First-principles data

hydroxylated monoclinic ZrO2(-111) surface (4.5 bridging OH/nm²), P atom (bonded to 3 O and C) of intact adsorbed BuPO3H2, adsorbate coverage of 0.75 per nm²; r2SCAN ΔSCF on r2SCAN+rVV10 geometries (remark: not checked against measurements; at best metastable, as a reacted form is lower); core-level P 2p3/2 binding-energy shift (relative to P bonded to 3 O and C in gaseous BuPO3H2): -1.04 eV; initial-state part of the P 2p3/2 shift (relative to P bonded to 3 O and C in gaseous BuPO3H2): 0.25 eV; final-state (screening) part of the P 2p3/2 shift (relative to P bonded to 3 O and C in gaseous BuPO3H2): -1.29 eV